Relaxed structures from a DFT study of a free-standing (112) film of 8 cation layers cut from tetragonal (P42/nmc) Hf0.5Zr0.5O2; indexed on a 3.6 × 3.6 × 5.2 Å cell, Hf and Zr in alternate planes, with 1 HF taken up on each face per 37 Å² cell

They can include metastable forms, forms that only their symmetry keeps from distorting, and reference structures, such as a clean host or a free molecule. Many lattices were held, and may come from another functional. Learned potentials proposed many of the starting structures, and made any amorphous part.

A film (2 F, 2 H, 8 Hf, 32 O and 8 Zr atoms), relaxed in r2SCAN+rVV10:
52
Lattice="5.0625 0 0 0 7.2434 0 0 0 30.2" pbc="T T F"
F 3.005 7.073 7.007
H 4.251 5.537 7.742
O 4.244 4.89 8.46
O 1.294 2.203 8.564
Zr 2.527 0.533 8.77
O 3.739 2.23 8.809
Hf 2.506 3.831 9.065
O 1.708 5.785 9.176
O 4.286 0.069 9.816
Hf 0.005 2.035 10.313
Zr 0.041 5.6 10.447
O 1.692 0.834 10.737
O 1.258 3.697 10.715
O 3.788 3.929 10.715
O 4.288 1.534 12.157
O 1.268 5.857 12.169
O 3.803 6.028 12.308
Hf 2.523 0.422 12.548
Zr 2.533 4.167 12.465
O 1.82 2.354 13.063
O 4.368 3.879 13.502
Hf 5.054 5.822 13.999
Zr 5.047 2.067 14.123
O 1.259 0.226 14.26
O 3.789 0.369 14.388
O 1.813 4.744 14.378
O 1.257 2.4 15.813
O 4.344 5.268 15.822
O 3.79 2.544 15.939
Zr 2.515 0.701 16.077
Hf 2.523 4.191 16.201
O 1.835 6.134 16.696
O 4.352 0.415 17.136
Hf 5.053 2.348 17.651
Zr 0.001 5.845 17.736
O 1.271 3.986 17.892
O 1.757 1.236 18.043
O 3.798 4.156 18.032
O 4.223 1.935 19.463
O 1.254 6.085 19.485
O 3.787 6.317 19.485
Zr 2.571 4.415 19.753
Hf 2.535 0.735 19.887
O 1.754 2.702 20.382
O 4.24 4.229 21.02
Hf 5.035 6.184 21.136
O 1.207 0.541 21.391
Zr 5.057 2.236 21.43
O 3.825 0.568 21.638
O 1.712 5.125 21.741
H 1.721 4.479 22.459
F 0.466 2.943 23.193

A film (2 F, 2 H, 8 Hf, 32 O and 8 Zr atoms), relaxed in r2SCAN+rVV10:
52
Lattice="5.0625 0 0 0 7.2434 0 0 0 30.5" pbc="T T F"
H 3.219 5.362 6.977
F 2.717 7.241 7.037
O 3.282 4.553 7.499
O 1.112 2.147 8.7
Zr 2.359 0.48 8.874
O 3.553 2.189 9.039
Hf 2.339 3.813 9.013
O 1.459 5.772 9.229
O 4.053 7.217 9.952
Hf 4.96 2.061 10.431
O 3.685 4.181 10.64
Zr 0.069 5.712 10.709
O 1.427 0.688 10.894
O 1.141 3.694 10.858
O 4.097 1.66 12.254
O 1.276 5.82 12.363
Zr 2.523 4.132 12.523
O 3.787 6.067 12.523
Hf 2.456 0.434 12.675
O 1.703 2.358 13.158
O 4.288 3.886 13.659
Hf 5.017 5.814 14.19
Zr 5.002 2.09 14.278
O 1.209 0.227 14.382
O 3.736 0.428 14.529
O 1.743 4.692 14.505
O 1.204 2.354 15.966
O 4.274 5.333 15.99
O 3.74 2.554 16.112
Zr 2.471 0.69 16.217
Hf 2.487 4.211 16.305
O 1.756 6.14 16.835
O 4.236 0.424 17.334
Hf 4.988 2.348 17.819
O 1.257 3.958 17.972
Zr 5.055 5.894 17.973
O 3.809 4.205 18.132
O 1.565 1.121 18.241
O 3.96 2.091 19.6
O 3.672 6.331 19.636
Zr 2.6 4.312 19.786
O 1.154 5.844 19.857
Hf 2.428 0.721 20.063
O 1.522 2.807 20.542
O 3.994 4.253 21.262
O 1.022 0.591 21.457
Hf 4.869 6.213 21.483
Zr 4.891 2.299 21.621
O 3.642 0.635 21.796
O 0.743 5.476 23.003
F 0.186 2.786 23.457
H 0.68 4.667 23.523
